Simulation summary

RuCo2NiSi8 (#47) / r2SCAN+rVV10 / formation energy: -0.4 eV/atom
Zr3SnS8 (Imm2) / PBE+D3(BJ) / density of states within about 0.4 eV of the Fermi level: 0.223 states/eV per atom
CoCu2Al3 (Fmm2) / DFT (PBEsol) / lattice constant a: 4.686 Å / lattice constant b: 8.923 Å / lattice constant c: 7.671 Å / density: 5.529 g/cm³ / mean distance to the nearest neighbour: 2.433 Å
MoS2 (molybdenum disulfide), two-dimensional structure / DFT (PBE) / lattice constant a: 3.185 Å / mean distance to the nearest neighbour: 2.413 Å / height between the outermost atoms: 3.126 Å / shortest distance from S to its first shell of neighbours: 2.413 Å / longest distance from S to its first shell of neighbours: 2.413 Å
In2AlP2As (P3m1) / GFN1-xTB (tight binding) / bulk modulus: 62 GPa
BaPI (#9) / DFT (PBE) / volume: 37 Å³/atom
GeSi (#225) / CHGNet 0.3.0 (machine-learned potential) / bulk modulus: 98 GPa
Pb2TiTaO6 (#123) / r2SCAN meta-GGA / volume: 13 Å³/atom
Ga2AlBSb4 (#160) / DFT-LDA / volume: 25 Å³/atom
CrSBr (chromium sulfide bromide), two-dimensional structure, uniaxial strain εyy = +2.4%, y in-plane and ⊥ shortest lattice vector / PBEsol+U / ionization potential: 6.5 eV
Mn2InCrO5 (P63/mmc) / r2SCAN meta-GGA / magnetic moment: 1.4 μB/atom
HfSnW2N4O4 (#8) / DFT (PBEsol) / density: 7.907 g/cm³ / mean distance to the nearest neighbour: 1.927 Å / lattice constant a: 13.15 Å / lattice constant b: 3.852 Å / lattice constant c: 6.818 Å / β of the conventional cell: 107.3 °
HfW2VO8 (#115), in the HfTi2VO8 lattice / optB88-vdW / density of states within about 0.4 eV of the Fermi level: 0.466 states/eV per atom / spin polarisation near the Fermi level: 14.88 % / largest spin moment on one atom: 1.583 μB
SnSi3O8 (#71), -3% (001) biaxial strain, out-of-plane dimension fixed / DFT (PBEsol) / hole mass (harmonic mean over directions): 1.360 m_e
Ba5Co2Cr3O14 (#1) / PBE+U / lattice constant a: 5.820 Å / lattice constant b: 5.823 Å / lattice constant c: 12.13 Å
Pb2ZrNbO6 (#123), starting symmetry: Pmmm / rSCAN / computed band gap: 0.0 eV
Li3Au (#225) / r2SCAN+SOC / density of states within about 0.2 eV of the Fermi level: 0.289 states/eV per atom / mean Fermi velocity: 7.566 10⁵ m/s
YIn2N3 (#164) / DFT (PBE) / elastic constant C33: 292.4 GPa / elastic constant C44: 70.92 GPa / Poisson's ratio (Hill average): 0.271 / longitudinal speed of sound in a polycrystal: 6.049 km/s / transverse speed of sound in a polycrystal: 3.391 km/s / elastic Debye temperature: 470.7 K
Na2MgSn (#194), +3% biaxial strain parallel to (0001) / DFT (PBEsol) / energy relative to the unstrained cell: 10.71 meV/atom / mean in-plane stress, positive in tension: 2.084 GPa
AlBiFe2O6 (#146), [0001] axis strained uniaxially by +1.5% / MACE-MPA-0 (machine-learned potential) / energy relative to the unstrained cell: 1.375 meV/atom / uniaxial stress, positive in tension: 2.505 GPa
2H-WSe2 (P63/mmc), -2% biaxial strain in the (0001) plane / PBE+D3(BJ) / lattice constant a: 3.212 Å / lattice constant c: 12.87 Å / density: 9.869 g/cm³ / mean distance to the nearest neighbour: 2.523 Å / shortest distance from Se to its first shell of neighbours: 2.523 Å / longest distance from Se to its first shell of neighbours: 2.523 Å [observed: unstrained WSe2 (P63/mmc): density 9.2 g/cm³; unstrained WSe2 (hexagonal, P63/mmc): a = 3.28, c = 12.98 Å]
La6AlPb (#123) / PET-OMat-S (machine-learned potential) / elastic constant C44: 25.02 GPa
SrRuO3 (Imma), +3% biaxial strain in the (001) plane / DFT (PBE) / magnetic moment: 0.4 μB/atom [observed: unstrained SrRuO3 (orthorhombic): saturation moment per atom 0.28 μB (low temperature)]
TiTaTe4 (#164), [11-20] axis strained uniaxially by -3% / DFT-LDA / density of states within about 0.2 eV of the Fermi level: 0.600 states/eV per atom / energy relative to the unstrained cell: 7.360 meV/atom / uniaxial stress, positive in tension: -3.059 GPa